First-principles data

- Zn2TiSi (P4/mmm), +2% biaxial strain in the (001) plane, other dimensions held: HSE06 lowest optical phonon at the zone centre (negative if imaginary) 147.6 cm⁻¹